Relaxed structures from a DFT study of Ti at the coincidence interface of Cu(111) with two sheets of 2H-MoS2

They can include metastable forms and reference structures, such as a clean host or a free molecule. Learned potentials proposed many of the starting structures, and made any amorphous part.

A slab (Cu113Mo24S48Ti), relaxed in r2SCAN+rVV10 with the first 31 atoms held:
186
Lattice="-10.0695 4.3602 0 1.2587 -10.9005 0 0 0 34.94" pbc="T T F"
S -2.632 -4.004 15.807
S -2.005 -9.453 15.914
S -7.037 -7.276 15.914
S -3.888 -6.866 15.863
S -0.783 -6.52 15.862
S -8.925 -4.73 15.922
S -5.735 -4.347 15.862
S -7.665 -1.822 15.914
S -4.483 -1.485 15.863
S -1.377 -1.145 15.862
S -9.595 0.7 15.863
S -6.408 1.083 15.93
Cu -3.868 -6.247 18.131
Cu -1.297 -6.195 18.132
Cu -5.197 -4.064 18.132
Cu -2.632 -4.004 18.092
Cu -0.071 -3.953 18.131
Cu -3.956 -1.811 18.131
Cu -1.401 -1.752 18.132
Cu -2.593 -8.385 18.217
Cu -6.429 -6.229 18.224
Cu -8.876 -1.819 18.224
Cu -6.445 -1.847 18.217
Cu -7.65 0.378 18.24
Cu -5.176 0.36 18.24
Cu -2.66 0.397 18.224
Cu -6.398 2.511 18.24
Cu -8.927 2.581 18.217
Cu 1.121 -10.511 18.276
Cu -0.075 -8.361 18.276
Cu -7.684 -4.04 18.276
S -3.68 -8.728 6.513
S -0.534 -8.365 6.513
S -8.715 -6.548 6.513
S -5.568 -6.184 6.513
S -2.422 -5.821 6.514
S -7.456 -3.641 6.513
S -4.309 -3.278 6.514
S -1.163 -2.915 6.514
S -9.344 -1.098 6.513
S -6.197 -0.735 6.513
S -3.051 -0.371 6.513
S -8.086 1.809 6.513
Mo -2.002 -9.455 8.07
Mo -7.037 -7.274 8.07
Mo -3.89 -6.912 8.07
Mo -0.743 -6.548 8.07
Mo -8.924 -4.731 8.07
Mo -5.778 -4.368 8.07
Mo -2.631 -4.005 8.071
Mo -7.666 -1.824 8.07
Mo -4.519 -1.461 8.071
Mo -1.372 -1.098 8.07
Mo -9.554 0.719 8.07
Mo -6.407 1.082 8.069
S -3.68 -8.729 9.628
S -0.533 -8.365 9.628
S -8.714 -6.547 9.628
S -5.569 -6.184 9.628
S -2.422 -5.822 9.628
S -7.457 -3.641 9.628
S -4.31 -3.277 9.628
S -1.162 -2.914 9.628
S -9.344 -1.098 9.629
S -6.198 -0.734 9.628
S -3.051 -0.37 9.628
S -8.085 1.81 9.628
S -3.911 -6.929 12.73
S -0.731 -6.565 12.73
S -5.801 -4.371 12.732
S -2.631 -4.004 12.683
S -4.525 -1.435 12.728
S -1.365 -1.077 12.731
S -9.53 0.71 12.728
S -2.006 -9.441 12.76
S -7.047 -7.284 12.759
S -8.925 -4.731 12.773
S -7.653 -1.828 12.759
S -6.408 1.083 12.767
Mo -3.686 -8.724 14.318
Mo -0.538 -8.361 14.321
Mo -8.716 -6.553 14.322
Mo -5.573 -6.182 14.296
Mo -2.428 -5.817 14.251
Mo -7.453 -3.638 14.323
Mo -4.303 -3.272 14.251
Mo -1.162 -2.922 14.251
Mo -9.346 -1.102 14.294
Mo -6.19 -0.732 14.315
Mo -3.048 -0.37 14.294
Mo -8.089 1.802 14.316
Cu -5.133 -6.908 20.23
Cu -2.608 -6.901 20.198
Cu -3.884 -4.74 20.154
Cu -1.37 -4.72 20.153
Cu -5.154 -2.577 20.198
Cu -2.645 -2.552 20.153
Cu -0.132 -2.532 20.191
Cu -8.938 -0.358 20.23
Cu -3.897 -0.386 20.23
Cu -1.391 -0.369 20.25
Cu -5.136 1.807 20.247
Cu -1.365 -9.089 20.276
Cu -7.675 -6.901 20.278
Cu -0.106 -6.899 20.251
Cu -8.925 -4.729 20.318
Cu -6.401 -4.747 20.251
Cu -7.674 -2.558 20.27
Cu -6.414 -0.383 20.254
Cu -7.676 1.824 20.254
Cu -2.629 -5.454 22.242
Cu -3.888 -3.29 22.242
Cu -1.375 -3.277 22.23
Cu -0.118 -9.834 22.318
Cu -3.877 -7.646 22.268
Cu -1.379 -7.637 22.292
Cu -7.654 -5.458 22.322
Cu -5.132 -5.458 22.274
Cu -0.131 -5.45 22.273
Cu -8.935 -3.271 22.32
Cu -6.413 -3.278 22.281
Cu -7.679 -1.095 22.292
Cu -5.151 -1.118 22.278
Cu -2.637 -1.123 22.274
Cu -0.115 -1.106 22.29
Cu -8.937 1.087 22.275
Cu -6.408 1.08 22.287
Cu -3.893 1.061 22.293
Cu -7.654 3.268 22.294
Cu -2.631 -8.385 24.34
Cu -3.883 -6.202 24.328
Cu -1.386 -6.188 24.341
Cu -5.155 -4.005 24.33
Cu -2.625 -4.009 24.315
Cu -0.118 -4.003 24.327
Cu -8.94 -1.82 24.347
Cu -6.421 -1.829 24.338
Cu -3.894 -1.849 24.338
Cu -1.369 -1.836 24.331
Cu -5.154 0.334 24.338
Cu -2.637 0.33 24.345
Cu -7.672 0.355 24.335
Cu -8.917 2.534 24.34
Cu -6.4 2.524 24.338
Cu 1.151 -10.555 24.354
Cu -0.123 -8.374 24.354
Cu -6.391 -6.186 24.357
Cu -7.672 -4.006 24.356
Cu -1.377 -9.131 26.395
Cu -5.165 -6.954 26.404
Cu -2.604 -6.953 26.401
Cu -7.672 -6.919 26.397
Cu -0.115 -6.93 26.394
Cu -8.946 -4.731 26.4
Cu -6.445 -4.749 26.408
Cu -1.336 -4.743 26.393
Cu -7.672 -2.551 26.396
Cu -0.111 -2.562 26.386
Cu -5.175 -2.526 26.399
Cu -2.626 -2.524 26.393
Cu -8.91 -0.387 26.388
Cu -6.413 -0.356 26.389
Cu -3.89 -0.38 26.392
Cu -1.354 -0.373 26.392
Cu -7.687 1.79 26.389
Cu -5.156 1.794 26.391
Ti -3.887 -4.738 26.508
Cu -0.119 -9.83 28.446
Cu -1.362 -7.658 28.436
Cu -3.895 -7.64 28.428
Cu -7.683 -5.478 28.439
Cu -0.099 -5.475 28.432
Cu -8.925 -3.293 28.442
Cu -6.404 -3.289 28.43
Cu -1.386 -3.295 28.418
Cu -7.67 -1.109 28.435
Cu -5.159 -1.087 28.435
Cu -2.639 -1.093 28.431
Cu -0.127 -1.112 28.437
Cu -8.933 1.074 28.431
Cu -6.411 1.076 28.433
Cu -3.895 1.078 28.438
Cu -7.685 3.24 28.437
Cu -5.169 -5.478 28.552
Cu -2.615 -5.48 28.553
Cu -3.896 -3.265 28.553

A slab (Cu113Mo24S48Ti, net moment 0.7 μB), relaxed in r2SCAN+rVV10 with the first 31 atoms held:
186
Lattice="-10.0695 4.3602 0 1.2587 -10.9005 0 0 0 34.94" pbc="T T F"
S -2.632 -4.004 15.807
S -2.005 -9.453 15.914
S -7.037 -7.276 15.914
S -3.888 -6.866 15.863
S -0.783 -6.52 15.862
S -8.925 -4.73 15.922
S -5.735 -4.347 15.862
S -7.665 -1.822 15.914
S -4.483 -1.485 15.863
S -1.377 -1.145 15.862
S -9.595 0.7 15.863
S -6.408 1.083 15.93
Cu -3.868 -6.247 18.131
Cu -1.297 -6.195 18.132
Cu -5.197 -4.064 18.132
Cu -2.632 -4.004 18.092
Cu -0.071 -3.953 18.131
Cu -3.956 -1.811 18.131
Cu -1.401 -1.752 18.132
Cu -2.593 -8.385 18.217
Cu -6.429 -6.229 18.224
Cu -8.876 -1.819 18.224
Cu -6.445 -1.847 18.217
Cu -7.65 0.378 18.24
Cu -5.176 0.36 18.24
Cu -2.66 0.397 18.224
Cu -6.398 2.511 18.24
Cu -8.927 2.581 18.217
Cu 1.121 -10.511 18.276
Cu -0.075 -8.361 18.276
Cu -7.684 -4.04 18.276
S -3.68 -8.73 6.511
S -0.534 -8.366 6.511
S -8.715 -6.55 6.511
S -5.568 -6.186 6.511
S -2.422 -5.823 6.512
S -7.456 -3.643 6.511
S -4.309 -3.28 6.512
S -1.163 -2.916 6.512
S -9.344 -1.1 6.511
S -6.198 -0.736 6.511
S -3.051 -0.373 6.512
S -8.086 1.808 6.511
Mo -2.002 -9.456 8.068
Mo -7.037 -7.276 8.068
Mo -3.891 -6.913 8.069
Mo -0.743 -6.55 8.069
Mo -8.925 -4.733 8.068
Mo -5.778 -4.369 8.069
Mo -2.631 -4.006 8.07
Mo -7.666 -1.826 8.068
Mo -4.519 -1.462 8.069
Mo -1.372 -1.099 8.069
Mo -9.554 0.717 8.069
Mo -6.407 1.081 8.068
S -3.681 -8.73 9.627
S -0.533 -8.367 9.627
S -8.714 -6.549 9.627
S -5.569 -6.186 9.627
S -2.422 -5.824 9.627
S -7.457 -3.643 9.627
S -4.31 -3.279 9.627
S -1.162 -2.916 9.627
S -9.344 -1.1 9.627
S -6.198 -0.736 9.627
S -3.051 -0.372 9.627
S -8.085 1.808 9.627
S -3.911 -6.929 12.729
S -0.731 -6.565 12.73
S -5.8 -4.371 12.73
S -2.632 -4.004 12.682
S -4.524 -1.435 12.73
S -1.365 -1.077 12.73
S -9.53 0.71 12.729
S -2.006 -9.441 12.76
S -7.047 -7.284 12.76
S -8.925 -4.731 12.772
S -7.653 -1.828 12.76
S -6.408 1.082 12.765
Mo -3.687 -8.723 14.316
Mo -0.538 -8.361 14.322
Mo -8.717 -6.553 14.322
Mo -5.572 -6.18 14.295
Mo -2.428 -5.817 14.251
Mo -7.452 -3.639 14.322
Mo -4.303 -3.274 14.251
Mo -1.164 -2.922 14.251
Mo -9.347 -1.103 14.295
Mo -6.191 -0.731 14.316
Mo -3.046 -0.37 14.295
Mo -8.087 1.802 14.316
Cu -5.134 -6.911 20.231
Cu -2.609 -6.903 20.198
Cu -0.105 -6.897 20.247
Cu -6.401 -4.749 20.247
Cu -3.884 -4.742 20.152
Cu -1.37 -4.72 20.152
Cu -5.155 -2.577 20.198
Cu -2.645 -2.554 20.151
Cu -0.136 -2.535 20.197
Cu -8.936 -0.358 20.231
Cu -3.899 -0.386 20.23
Cu -1.393 -0.37 20.247
Cu -1.366 -9.09 20.275
Cu -7.675 -6.905 20.275
Cu -8.927 -4.731 20.316
Cu -7.67 -2.561 20.276
Cu -6.415 -0.384 20.254
Cu -7.677 1.821 20.254
Cu -5.137 1.81 20.254
Cu -2.631 -5.456 22.239
Cu -3.89 -3.291 22.239
Cu -1.386 -3.283 22.239
Cu -0.122 -9.835 22.315
Cu -3.881 -7.638 22.279
Cu -1.376 -7.638 22.286
Cu -7.66 -5.461 22.316
Cu -5.135 -5.459 22.271
Cu -0.131 -5.449 22.271
Cu -8.937 -3.274 22.317
Cu -6.408 -3.288 22.286
Cu -7.681 -1.096 22.295
Cu -5.156 -1.117 22.279
Cu -2.641 -1.122 22.27
Cu -0.124 -1.105 22.285
Cu -8.94 1.086 22.279
Cu -6.412 1.077 22.288
Cu -3.895 1.064 22.294
Cu -7.66 3.264 22.295
Cu -2.634 -8.379 24.335
Cu -6.4 -6.193 24.346
Cu -3.885 -6.193 24.329
Cu -1.378 -6.192 24.329
Cu -5.151 -4.018 24.329
Cu -2.636 -4.015 24.317
Cu -0.127 -4.007 24.33
Cu -8.939 -1.824 24.346
Cu -6.418 -1.837 24.337
Cu -3.899 -1.846 24.329
Cu -1.382 -1.836 24.329
Cu -5.158 0.339 24.338
Cu -2.642 0.333 24.345
Cu -7.676 0.35 24.339
Cu -8.93 2.53 24.335
Cu -6.407 2.526 24.338
Cu 1.142 -10.557 24.351
Cu -0.123 -8.377 24.351
Cu -7.673 -4.011 24.352
Cu -1.382 -9.106 26.384
Cu -7.674 -6.925 26.384
Cu -5.148 -6.93 26.388
Cu -2.631 -6.925 26.376
Cu -0.117 -6.925 26.393
Cu -6.419 -4.751 26.393
Cu -8.933 -4.745 26.4
Cu -3.9 -4.746 26.38
Cu -1.38 -4.746 26.381
Cu -7.674 -2.565 26.385
Cu -5.161 -2.575 26.376
Cu -2.64 -2.563 26.381
Cu -0.128 -2.557 26.376
Cu -8.935 -0.376 26.389
Cu -6.419 -0.378 26.402
Cu -3.906 -0.391 26.388
Cu -1.384 -0.38 26.393
Cu -7.667 1.795 26.401
Cu -5.163 1.787 26.403
Cu -0.107 -9.842 28.436
Cu -1.382 -7.656 28.429
Cu -3.879 -7.612 28.431
Cu -7.679 -5.452 28.436
Cu -5.155 -5.47 28.435
Cu -2.625 -5.461 28.421
Cu -0.13 -5.47 28.434
Cu -8.952 -3.304 28.436
Cu -6.421 -3.293 28.43
Cu -3.899 -3.315 28.423
Cu -1.403 -3.284 28.422
Cu -5.136 -1.154 28.431
Cu -7.702 -1.148 28.432
Cu -2.641 -1.119 28.434
Cu -0.124 -1.109 28.429
Cu -8.983 1.068 28.431
Cu -3.857 1.062 28.432
Cu -7.696 3.289 28.432
Ti -6.419 1.066 28.615

A slab (Cu114Mo24S48Ti, net moment 3.8 μB), relaxed in r2SCAN+rVV10 with the first 31 atoms held:
187
Lattice="-10.0695 4.3602 0 1.2587 -10.9005 0 0 0 34.94" pbc="T T F"
S -2.632 -4.004 15.807
S -2.005 -9.453 15.914
S -7.037 -7.276 15.914
S -3.888 -6.866 15.863
S -0.783 -6.52 15.862
S -8.925 -4.73 15.922
S -5.735 -4.347 15.862
S -7.665 -1.822 15.914
S -4.483 -1.485 15.863
S -1.377 -1.145 15.862
S -9.595 0.7 15.863
S -6.408 1.083 15.93
Cu -3.868 -6.247 18.131
Cu -1.297 -6.195 18.132
Cu -5.197 -4.064 18.132
Cu -2.632 -4.004 18.092
Cu -0.071 -3.953 18.131
Cu -3.956 -1.811 18.131
Cu -1.401 -1.752 18.132
Cu -2.593 -8.385 18.217
Cu -6.429 -6.229 18.224
Cu -8.876 -1.819 18.224
Cu -6.445 -1.847 18.217
Cu -7.65 0.378 18.24
Cu -5.176 0.36 18.24
Cu -2.66 0.397 18.224
Cu -6.398 2.511 18.24
Cu -8.927 2.581 18.217
Cu 1.121 -10.511 18.276
Cu -0.075 -8.361 18.276
Cu -7.684 -4.04 18.276
Ti -7.665 -1.824 5.068
S -3.677 -8.719 6.519
S -0.541 -8.373 6.51
S -8.719 -6.557 6.519
S -5.558 -6.192 6.519
S -2.429 -5.826 6.52
S -7.447 -3.699 6.46
S -4.296 -3.284 6.511
S -1.165 -2.907 6.52
S -9.396 -1.076 6.461
S -6.149 -0.702 6.46
S -3.039 -0.374 6.519
S -8.085 1.82 6.51
Mo -2.003 -9.459 8.073
Mo -7.035 -7.272 8.073
Mo -3.888 -6.913 8.082
Mo -0.753 -6.565 8.075
Mo -8.94 -4.739 8.074
Mo -5.757 -4.372 8.075
Mo -2.625 -4.007 8.075
Mo -7.664 -1.825 8.075
Mo -4.502 -1.474 8.075
Mo -1.37 -1.099 8.081
Mo -9.549 0.737 8.075
Mo -6.412 1.099 8.074
S -3.679 -8.732 9.639
S -0.536 -8.371 9.638
S -8.712 -6.547 9.639
S -5.568 -6.184 9.639
S -2.417 -5.824 9.639
S -7.455 -3.64 9.616
S -4.302 -3.281 9.638
S -1.158 -2.916 9.639
S -9.34 -1.1 9.616
S -6.197 -0.736 9.616
S -3.05 -0.372 9.639
S -8.084 1.815 9.638
S -3.911 -6.928 12.728
S -0.73 -6.565 12.73
S -5.8 -4.37 12.73
S -2.632 -4.005 12.682
S -4.525 -1.435 12.728
S -1.365 -1.077 12.73
S -9.529 0.71 12.728
S -2.006 -9.441 12.759
S -7.047 -7.284 12.759
S -8.925 -4.731 12.772
S -7.653 -1.828 12.758
S -6.408 1.082 12.765
Mo -3.686 -8.723 14.315
Mo -0.538 -8.362 14.321
Mo -8.715 -6.553 14.322
Mo -5.572 -6.181 14.294
Mo -2.429 -5.817 14.25
Mo -7.452 -3.637 14.321
Mo -4.302 -3.274 14.25
Mo -1.164 -2.923 14.25
Mo -9.345 -1.102 14.294
Mo -6.192 -0.732 14.315
Mo -3.047 -0.369 14.294
Mo -8.087 1.802 14.316
Cu -5.134 -6.909 20.229
Cu -2.609 -6.903 20.197
Cu -0.106 -6.898 20.249
Cu -6.402 -4.747 20.249
Cu -3.885 -4.742 20.153
Cu -1.371 -4.721 20.153
Cu -5.155 -2.578 20.197
Cu -2.646 -2.553 20.153
Cu -0.137 -2.534 20.197
Cu -8.937 -0.358 20.229
Cu -3.898 -0.387 20.229
Cu -1.392 -0.369 20.249
Cu -1.365 -9.09 20.275
Cu -7.675 -6.904 20.276
Cu -8.927 -4.732 20.317
Cu -7.671 -2.561 20.276
Cu -6.416 -0.384 20.253
Cu -7.677 1.822 20.253
Cu -5.137 1.81 20.253
Cu -2.632 -5.456 22.24
Cu -3.89 -3.29 22.24
Cu -1.384 -3.283 22.239
Cu -0.122 -9.834 22.318
Cu -3.881 -7.639 22.276
Cu -1.379 -7.639 22.289
Cu -7.659 -5.46 22.319
Cu -5.136 -5.458 22.272
Cu -0.131 -5.45 22.271
Cu -8.937 -3.274 22.319
Cu -6.407 -3.282 22.29
Cu -7.682 -1.095 22.292
Cu -5.156 -1.116 22.276
Cu -2.64 -1.12 22.27
Cu -0.121 -1.106 22.289
Cu -8.939 1.087 22.276
Cu -6.412 1.078 22.286
Cu -3.894 1.063 22.292
Cu -7.658 3.265 22.292
Cu -2.636 -8.383 24.338
Cu -6.401 -6.193 24.346
Cu -3.888 -6.195 24.327
Cu -1.383 -6.193 24.33
Cu -5.15 -4.014 24.33
Cu -2.637 -4.016 24.315
Cu -0.125 -4.01 24.327
Cu -8.94 -1.827 24.346
Cu -6.419 -1.834 24.339
Cu -3.898 -1.845 24.326
Cu -1.378 -1.842 24.33
Cu -5.158 0.337 24.338
Cu -2.64 0.331 24.345
Cu -7.676 0.35 24.338
Cu -8.925 2.528 24.339
Cu -6.406 2.525 24.338
Cu 1.144 -10.56 24.354
Cu -0.124 -8.379 24.354
Cu -7.672 -4.011 24.354
Cu -1.381 -9.113 26.391
Cu -7.668 -6.925 26.391
Cu -5.15 -6.927 26.385
Cu -2.637 -6.93 26.381
Cu -0.125 -6.925 26.388
Cu -8.932 -4.746 26.395
Cu -6.413 -4.744 26.388
Cu -3.896 -4.746 26.375
Cu -1.381 -4.744 26.375
Cu -7.678 -2.562 26.392
Cu -5.16 -2.566 26.382
Cu -2.64 -2.568 26.375
Cu -0.12 -2.563 26.381
Cu -8.936 -0.38 26.386
Cu -6.419 -0.385 26.387
Cu -3.901 -0.392 26.385
Cu -1.38 -0.39 26.388
Cu -7.671 1.797 26.387
Cu -5.155 1.789 26.387
Cu -0.125 -9.835 28.428
Cu -3.898 -7.654 28.424
Cu -1.384 -7.654 28.424
Cu -7.674 -5.472 28.428
Cu -5.156 -5.472 28.421
Cu -2.641 -5.473 28.416
Cu -0.127 -5.47 28.421
Cu -8.937 -3.291 28.428
Cu -6.418 -3.291 28.425
Cu -3.901 -3.293 28.416
Cu -1.384 -3.292 28.416
Cu -7.679 -1.11 28.426
Cu -5.161 -1.114 28.424
Cu -2.643 -1.116 28.421
Cu -0.123 -1.113 28.424
Cu -8.936 1.07 28.424
Cu -6.418 1.068 28.426
Cu -3.901 1.064 28.426
Cu -7.673 3.249 28.426

A slab (Cu114Mo24S48Ti, net moment 2.1 μB), relaxed in r2SCAN+rVV10 with the first 31 atoms held:
187
Lattice="-10.0695 4.3602 0 1.2587 -10.9005 0 0 0 34.94" pbc="T T F"
S -2.632 -4.004 15.807
S -2.005 -9.453 15.914
S -7.037 -7.276 15.914
S -3.888 -6.866 15.863
S -0.783 -6.52 15.862
S -8.925 -4.73 15.922
S -5.735 -4.347 15.862
S -7.665 -1.822 15.914
S -4.483 -1.485 15.863
S -1.377 -1.145 15.862
S -9.595 0.7 15.863
S -6.408 1.083 15.93
Cu -3.868 -6.247 18.131
Cu -1.297 -6.195 18.132
Cu -5.197 -4.064 18.132
Cu -2.632 -4.004 18.092
Cu -0.071 -3.953 18.131
Cu -3.956 -1.811 18.131
Cu -1.401 -1.752 18.132
Cu -2.593 -8.385 18.217
Cu -6.429 -6.229 18.224
Cu -8.876 -1.819 18.224
Cu -6.445 -1.847 18.217
Cu -7.65 0.378 18.24
Cu -5.176 0.36 18.24
Cu -2.66 0.397 18.224
Cu -6.398 2.511 18.24
Cu -8.927 2.581 18.217
Cu 1.121 -10.511 18.276
Cu -0.075 -8.361 18.276
Cu -7.684 -4.04 18.276
Ti -4.728 0.359 5.425
S -3.701 -8.536 6.367
S -6.349 -0.843 6.367
S -2.876 -0.442 6.368
S -0.522 -8.352 6.522
S -8.682 -6.549 6.532
S -5.579 -6.15 6.532
S -2.416 -5.784 6.533
S -7.476 -3.663 6.532
S -4.307 -3.287 6.524
S -1.136 -2.931 6.533
S -9.374 -1.106 6.532
S -8.097 1.818 6.522
Mo -2.022 -9.467 8.021
Mo -4.522 -1.43 8.022
Mo -6.382 1.076 8.021
Mo -7.023 -7.265 8.091
Mo -3.895 -6.859 8.091
Mo -0.756 -6.542 8.091
Mo -8.925 -4.741 8.091
Mo -5.789 -4.356 8.091
Mo -2.621 -3.99 8.092
Mo -7.705 -1.85 8.091
Mo -1.326 -1.113 8.091
Mo -9.548 0.71 8.091
S -3.678 -8.733 9.579
S -0.57 -8.389 9.617
S -4.315 -3.227 9.618
S -6.191 -0.725 9.579
S -3.057 -0.363 9.579
S -8.041 1.795 9.617
S -8.701 -6.55 9.658
S -5.569 -6.167 9.658
S -2.423 -5.805 9.658
S -7.468 -3.645 9.658
S -1.148 -2.915 9.658
S -9.354 -1.103 9.658
S -3.911 -6.929 12.729
S -0.731 -6.566 12.731
S -5.8 -4.37 12.731
S -2.633 -4.004 12.682
S -4.525 -1.434 12.728
S -1.366 -1.077 12.731
S -9.529 0.711 12.729
S -2.007 -9.442 12.758
S -7.047 -7.285 12.759
S -8.926 -4.731 12.772
S -7.653 -1.827 12.759
S -6.407 1.082 12.765
Mo -3.686 -8.723 14.316
Mo -0.539 -8.362 14.321
Mo -8.715 -6.553 14.322
Mo -5.572 -6.182 14.294
Mo -2.429 -5.817 14.25
Mo -7.452 -3.638 14.321
Mo -4.303 -3.273 14.251
Mo -1.164 -2.923 14.25
Mo -9.345 -1.102 14.294
Mo -6.191 -0.731 14.316
Mo -3.047 -0.369 14.295
Mo -8.087 1.802 14.316
Cu -5.134 -6.909 20.229
Cu -2.609 -6.903 20.197
Cu -0.106 -6.898 20.249
Cu -6.402 -4.747 20.249
Cu -3.885 -4.742 20.153
Cu -1.371 -4.721 20.153
Cu -5.155 -2.578 20.197
Cu -2.646 -2.553 20.153
Cu -0.137 -2.534 20.197
Cu -8.937 -0.358 20.229
Cu -3.898 -0.387 20.229
Cu -1.392 -0.369 20.249
Cu -1.365 -9.09 20.275
Cu -7.675 -6.904 20.276
Cu -8.927 -4.732 20.317
Cu -7.671 -2.561 20.276
Cu -6.416 -0.384 20.253
Cu -7.677 1.822 20.253
Cu -5.137 1.81 20.253
Cu -2.632 -5.456 22.24
Cu -3.89 -3.289 22.24
Cu -1.384 -3.283 22.239
Cu -0.122 -9.834 22.318
Cu -3.881 -7.639 22.276
Cu -1.379 -7.639 22.289
Cu -7.659 -5.46 22.319
Cu -5.136 -5.458 22.272
Cu -0.131 -5.45 22.271
Cu -8.937 -3.274 22.319
Cu -6.407 -3.282 22.29
Cu -7.682 -1.095 22.292
Cu -5.156 -1.116 22.276
Cu -2.64 -1.12 22.27
Cu -0.121 -1.106 22.289
Cu -8.939 1.087 22.276
Cu -6.412 1.078 22.287
Cu -3.894 1.064 22.292
Cu -7.658 3.265 22.292
Cu -2.636 -8.383 24.338
Cu -6.401 -6.193 24.346
Cu -3.888 -6.194 24.327
Cu -1.383 -6.193 24.33
Cu -5.15 -4.014 24.33
Cu -2.637 -4.016 24.315
Cu -0.125 -4.01 24.327
Cu -8.94 -1.826 24.346
Cu -6.419 -1.834 24.339
Cu -3.898 -1.845 24.326
Cu -1.378 -1.842 24.33
Cu -5.158 0.337 24.338
Cu -2.64 0.331 24.345
Cu -7.676 0.35 24.338
Cu -8.925 2.528 24.339
Cu -6.406 2.525 24.338
Cu 1.144 -10.56 24.354
Cu -0.124 -8.379 24.354
Cu -7.672 -4.011 24.354
Cu -1.381 -9.113 26.391
Cu -7.668 -6.925 26.391
Cu -5.15 -6.927 26.385
Cu -2.637 -6.93 26.381
Cu -0.125 -6.925 26.388
Cu -8.932 -4.746 26.395
Cu -6.413 -4.744 26.388
Cu -3.896 -4.746 26.375
Cu -1.381 -4.744 26.375
Cu -7.678 -2.562 26.392
Cu -5.16 -2.566 26.382
Cu -2.64 -2.568 26.375
Cu -0.12 -2.563 26.381
Cu -8.936 -0.38 26.386
Cu -6.419 -0.385 26.387
Cu -3.901 -0.392 26.385
Cu -1.38 -0.39 26.388
Cu -7.671 1.797 26.387
Cu -5.155 1.789 26.387
Cu -0.125 -9.835 28.428
Cu -3.898 -7.654 28.424
Cu -1.384 -7.654 28.424
Cu -7.674 -5.472 28.428
Cu -5.156 -5.472 28.421
Cu -2.641 -5.473 28.416
Cu -0.127 -5.47 28.421
Cu -8.937 -3.291 28.428
Cu -6.418 -3.291 28.425
Cu -3.901 -3.293 28.416
Cu -1.384 -3.292 28.416
Cu -7.679 -1.11 28.426
Cu -5.161 -1.114 28.424
Cu -2.643 -1.116 28.421
Cu -0.123 -1.113 28.424
Cu -8.936 1.07 28.424
Cu -6.418 1.068 28.426
Cu -3.901 1.064 28.426
Cu -7.673 3.249 28.426
